DFT results

the aqueous conversion of [Zn(N2H4)(H2O)5]²⁺ (octahedral, singlet, ligand bound by 1 amine N) to [Zn(N2H4)(H2O)4]²⁺ (trigonal bipyramidal, singlet, ligand bound by 1 amine N) (balanced by liquid water; ligand, in any protonation state: hydrazine) was studied in ωB97M-V/SMD//B3LYP-D4 with no outer waters (remark: not checked against measurements), where its ΔG° at 25 °C equals 8.1 kJ/mol.
ZrO2 (polar orthorhombic, No. 29) doped with Sc and V on 6.25% and 6.25% of the cation sites respectively (zero pressure, one Zr28Sc2V2O64 SQS) was studied in DFT (PBEsol), where its orientationally averaged static dielectric constant, clamped cell equals 36.2, its static dielectric tensor component ε11 at fixed strain, with 1 along the long axis a equals 31.6, its κ along b (static, fixed strain) equals 35.6 and its εc at fixed strain (static, polar axis) equals 41.4.
Within r2SCAN+rVV10//rev-vdW-DF2, the surface reaction SiIN(C(CH3)(NCH3))(CH3)(ads) → Me-amd(ads) + SiI(ads) on NiSi2(111) (Si termination) (Me-amd: N,N'-dimethylacetamidinate) (remark: not checked against measurements) is found to have a reaction energy relative to isolated adsorbed species, without coadsorbate interactions of 0.08 eV.
Within r2SCAN on HSE06 geometries, O-site F in baddeleyite (ZrO2) (charge 0, spin 1/2, on the O site with 3 Zr at a mean 2.09 Å, about C1 symmetry, nucleus: F with 3 Zr at 2.19 to 2.28 Å and 1 O at 2.49 Å, part of the defect, 2.22 Å from the atom with the most spin) (remark: in a test radical the isotropic part was over 25% off the all-electron value) is found to have an isotropic ¹⁹F hyperfine coupling constant of 10.0 MHz and an axial component b of the fluorine-19 hyperfine interaction (A∥ = a_iso + 2b) of 6.23 MHz.
Al(acac)(CH3)2/Ru(0001) (acac: acetylacetonate) was studied in rev-vdW-DF2 (remark: this method missed its lab check; a pose with a barely broken bond is lower; some starts fell apart, so it may be short-lived), where its binding energy to the surface (negative if bound) equals -2.26 eV and its formation energy w.r.t. Al(s) + CH4(g) + H2O(g) + H2(g) equals 2.42 eV.
Within optB88-vdW//rev-vdW-DF2, atomic H on the mixed Co/Si-terminated CoSi(100) surface (remark: the same calculation in rev-vdW-DF2 missed its lab check) is found to have a H2(g)-referenced formation energy of -0.19 eV.
Within r2SCAN on r2SCAN+rVV10 geometries, a surface Si atom (bonded to H and 2 Si, and to S of the adsorbate; 0.1 Å above the adsorbate-free surface's top heavy atom; one of 2 alike) beside adsorbed atomic S on silicon (100) surface in the 2×1 reconstruction with one hydrogen atom bonded to each dimer atom (adsorbed at a surface density of 0.85 × 10¹⁴ per cm²) (remark: a bond of the surface opens) is found to have a Bader effective charge of silicon in the ground state of 1.30 e and a Bader charge on Si in the core-hole state, including the charge of the hole of -0.02 e.
The band of the scissor of NH2 bonded to Si (6 modes per cell) at the reacting site before the step N-MoF5* + N2H4 → N-MoF4(NHNH2)* + HF (earlier: MoF6 binds at N-H and loses F as HF; one surface proton had also moved) on β-Si3N4(0001) functionalized with NH2 at 6.0/nm² and NH at 6.0/nm² (A_cell = 1.5 nm²) was studied in DFT (PBEsol) (remark: not checked against measurements), where its IIR per cell (E ⊥ surface) equals 140 km/mol.